Simulation summary

HSEsol+SOC gives MoPtAl₂ (P4/mmm) (-3% biaxial strain in the (001) plane) a minimum optical phonon frequency ω_min at the Γ point (imaginary modes negative) of 95.90 cm⁻¹.
PBEsol gives AlB₂N₃ (P6₃mc) a minimum optical phonon frequency ω_min at the Γ point (imaginary modes negative) of 119.9 cm⁻¹, a Tr(κ_L)/3 at 300 K of 102.5 W/(m·K), a basal-plane (⊥ c) lattice thermal conductivity at T = 300 K of 121.5 W/(m·K), a lattice thermal conductivity κ_L along c at 300 K of 64.42 W/(m·K) and a κ_l,avg (300 K, no isotope scattering) of 108.5 W/(m·K).
r2SCAN gives ordered TiNiGe₀.₅Si₀.₅ (R3m) a minimum optical phonon frequency ω_min at the Γ point (imaginary modes negative) of 154.3 cm⁻¹, a Tr(κ_L)/3 at 300 K of 24.10 W/(m·K), a basal-plane (⊥ c) lattice thermal conductivity at T = 300 K of 25.17 W/(m·K), a lattice thermal conductivity κ_L along c at 300 K of 21.96 W/(m·K) and a κ_l,avg (300 K, no isotope scattering) of 26.71 W/(m·K).
BEEF-vdW gives ordered In₀.₅Ga₀.₂₅Al₀.₂₅P (P4̄m2) a minimum optical phonon frequency ω_min at the Γ point (imaginary modes negative) of 61.70 cm⁻¹.